Simulation summary

Crystal; Symmetry; System; Method; Result
Al5PdTi; P4/mmm, #123; -; BLYP; density of states within about 0.2 eV of the Fermi level 0.498 states/eV per atom
L12 Pt3In; Pm-3m; -0.8% biaxial strain in the (111) plane; DFT-r2SCAN; "density of states within about 0.2 eV of the Fermi level 0.705 states/eV per atom; mean Fermi velocity 4.253 10⁵ m/s; energy relative to the unstrained cell 2.209 meV/atom; mean in-plane stress, positive in tension -2.885 GPa"
Mg7In; Fm-3m; -; SOGGA; "density of states within about 0.2 eV of the Fermi level 0.424 states/eV per atom; shear modulus (Hill average) 23.25 GPa; Young's modulus (Hill average) 58.53 GPa; elastic constant C11 61.92 GPa; elastic constant C12 29.61 GPa; elastic constant C44 29.69 GPa"
CuPtLa2; Amm2, #38; under biaxial strain of -3.6% in the (100) plane; DFT-HSE06; "density of states within about 0.2 eV of the Fermi level 0.720 states/eV per atom; mean Fermi velocity 4.548 10⁵ m/s; energy relative to the unstrained cell 16.66 meV/atom; mean in-plane stress, positive in tension -3.113 GPa"
ZnPtAuHf; F-43m, #216; -; DFT-HSE06; "density of states within about 0.2 eV of the Fermi level 0.389 states/eV per atom; mean Fermi velocity 8.377 10⁵ m/s; shear modulus (Hill average) 17.02 GPa; Young's modulus (Hill average) 49.36 GPa; Poisson's ratio (Hill average) 0.450; longitudinal speed of sound in a polycrystal 3.477 km/s"
Mo2Ta5; R-3m, #166; -; DFT-r2SCAN; density of states within about 0.2 eV of the Fermi level 0.937 states/eV per atom
TiWSiGe3; Cm, #8; -; rev-vdW-DF2; density of states within about 0.2 eV of the Fermi level 0.337 states/eV per atom
NbTa2AsB2; Amm2, #38; in the unit cell of Ta2NbAsP2; DFT (LDA); density of states within about 0.2 eV of the Fermi level 0.802 states/eV per atom